compound, symmetry, method, D(E) averaged from about 0.4 eV below to about 0.4 eV above EF [states/eV per atom]
Cu7GaSi2, I4/mmm, HSE06, 0.244